{"compound": "InGa5P6", "space_group": "P3m1", "method": "GFN1-xTB (tight binding)", "V/N [Å³ per atom]": 22.9}